Computed values

formula & space group & system & theory & remark & isotropic HFCC of ²⁹Si [MHz] & anisotropic ²⁹Si hyperfine constant b (A∥ = a + 2b) [MHz] \\
\hline
diamond cubic Si & Fd-3m & Au on Si's site next to N on Si's site, charge 0, spin 1, about C3v symmetry, nucleus: Si with 4 Si at 2.36 Å, 5.9 Å from the atom with the most spin, mean of 3 alike & PBEsol on HSE06 geometries & the ground state is unsure; the isotropic part lacks core polarization & -5.43 & -1.42 \\
4H-SiC & P63mc & interstitial N next to interstitial O, 4H polytype, charge +2, spin 1/2, about Cs symmetry, nucleus: Si with 4 C at 1.86 to 1.97 Å, 2.81 Å from the atom with the most spin, mean of 2 alike & DD-PBE0 on HSE06 geometries & the isotropic part lacks core polarization & -41.3 & -8.87 \\